Calculated properties

L12 NiPt3 [Pm-3m, cubic] by DFT (r2SCAN) -> net magnetic moment 0.39 μB per atom
D022 vanadium trialuminide(100) surface, 9.4 Å slab by DFT (r2SCAN) -> work function 4.41 eV
Li3Ga2 [R-3m], (0001) surface, 4.6 Å film by DFT-PBEsol -> surface energy 0.75 J/m²
Lu2AlGaB8 [Amm2, orthorhombic] by DFT (r2SCAN) -> volume 9.9 Å³ per atom
InGa2Al2As2P3 [Cm, monoclinic] by GFN1-xTB (tight binding) -> bulk modulus 68 GPa
c-boron phosphide(110) surface, 16.0 Å slab by DFT-PBEsol -> theoretical band gap 0.28 eV [experimental value: bulk BP (F-43m): band gap 2.0 eV (298 K)]
HfSn2S4Se2 [Cm, monoclinic], sheet, 2-layer slab by PBE+D3(BJ) (remark: doubtful) -> electron affinity 5.84 eV
HfW5N6(10-10) surface [P-31m, trigonal], 8.6 Å slab by DFT-PBE -> mean distance to the nearest neighbour 2.111 Å, distance between the film's outermost nuclei 7.045 Å, shortest distance between two atoms 2.046 Å
TiIrSi2 [Pmc21], (010) surface, 14.0 Å film by DFT-PBE -> mean distance to the nearest neighbour 2.412 Å, distance between the film's outermost nuclei 13.51 Å, shortest distance between two atoms 2.323 Å
bcc Fe [Im-3m], (111) surface, 10.6 Å film by WC -> net magnetic moment 2.32 μB per atom
MoGeSi [Pmn21, orthorhombic] by MACE-MPA-0 (machine-learned potential) (remark: without LO-TO splitting) -> highest zone-center phonon frequency 343 cm⁻¹
GeSi4C5 [I-4], Sb substituting for Ge, 1 in 4 by DFT-PBEsol -> substitution energy 2.53 eV